{"compound": "MgInAlS4", "space_group": "P4122, no. 91", "method": "r2SCAN+rVV10", "atomic volume [Å3/atom]": 20.4}
{"compound": "Fe2(TeO3)3", "space_group": "P63/m", "method": "r2SCAN", "mass density [g/cm^3]": 4.95, "energy above the lowest-energy combination of other phases [meV per atom]": 30, "cohesive energy (E_coh) [eV per atom]": 4.23}
{"compound": "MgRhSn2", "space_group": "Cmcm, no. 63", "system": "(041) surface plane", "method": "r2SCAN", "workfunction [eV]": 4.06}
{"compound": "Sc2CuSi2", "space_group": "P4/mbm, no. 127", "system": "(310) surface plane", "method": "r2SCAN", "γ_surf [J m-2]": 1.55}
{"compound": "Pb31PtSe32", "space_group": "P4/mmm, no. 123", "method": "HSEsol", "magnetic moment [μB/atom]": 0.00}
{"compound": "Ag2HfS3", "space_group": "P31m, no. 157", "method": "r2SCAN+rVV10", "computed electronic band gap [eV]": 1.36}
{"compound": "CaFeTiSb2(PO4)6", "space_group": "R3", "method": "r2SCAN+U", "remark": "the magnetic order is undecided", "max. atomic moment [Bohr magnetons]": 3.45, "saturation magnetisation μ_0M_s [T]": 0.10, "energetic preference for ferromagnetism over the lowest-lying alternative ordering [meV per magnetic atom]": 0.0}
{"compound": "Au2SiO3", "space_group": "P41, no. 76", "method": "HSE06", "magnetic moment [μB/atom]": 0.00}
{"compound": "Y2ScIrO6", "space_group": "P21/c, no. 14", "method": "r2SCAN", "modulus of elasticity in shear [GPa]": 77, "Young modulus [GPa]": 206}
{"compound": "ZrSb2O7", "space_group": "C2/c, no. 15", "method": "r2SCAN", "modulus of elasticity in shear [GPa]": 91, "Young modulus [GPa]": 229}
{"compound": "Hf7TeO16", "space_group": "Pc, no. 7", "method": "r2SCAN", "modulus of elasticity in shear [GPa]": 92, "Young modulus [GPa]": 237}
{"compound": "VSi2O6", "space_group": "P-1, no. 2", "method": "HSE06", "computed electronic band gap [eV]": 2.84}